First-principles data

[TM] Mg5RhCu (space group P4/mmm): average DOS within approximately ±0.2 eV of the Fermi level = 0.405 states/eV per atom
[HSEsol] AlGeNi (space group F-43m, cubic): average DOS within approximately ±0.2 eV of the Fermi level = 0.257 states/eV per atom, Fermi-surface average of v_F = 11.69 10⁵ m/s
[DFT (LDA)] W2NbAl5 (space group I4/mmm): average DOS within approximately ±0.2 eV of the Fermi level = 0.539 states/eV per atom
[DFT-r2SCAN] PSi3Ta4 (space group R-3m, rhombohedral): average DOS within approximately ±0.2 eV of the Fermi level = 0.351 states/eV per atom
[vdW-DF-C09] VAu3 (space group Pm-3m): average DOS within approximately ±0.2 eV of the Fermi level = 0.844 states/eV per atom, Fermi-surface average of v_F = 3.077 10⁵ m/s, spin polarisation in the vicinity of the Fermi level = 43.23 %, max. atomic spin moment m_s = 2.659 μ_B
[r²SCAN+SOC] InNi2U2 (space group P4/mbm, tetragonal): average DOS within approximately ±0.2 eV of the Fermi level = 1.406 states/eV per atom, max. atomic spin moment m_s = 1.828 μ_B, highest atom-resolved orbital moment m_L in absolute value = 1.217 μ_B
[DFT-HSE06] Ni3Au2Ga2 (space group R-3m): average DOS within approximately ±0.2 eV of the Fermi level = 0.412 states/eV per atom, G_Hill = 28.92 GPa, isotropic Young's modulus in the Voigt–Reuss–Hill (VRH) scheme = 81.14 GPa, Poisson's ratio ν_H in the Hill approximation = 0.403, longitudinal sound velocity v_l (polycrystalline) = 3.837 km/s, speed of sound (shear waves, polycrystal) = 1.549 km/s
[DFT-HSE06] Ge4Pd3Sr2Zn (space group P-4m2, tetragonal), uniaxial strain ε = -1% along [001]: average DOS within approximately ±0.2 eV of the Fermi level = 0.352 states/eV per atom, E_strain = 0.338 meV atom⁻¹, uniaxial stress σ (positive in tension) = -0.752 GPa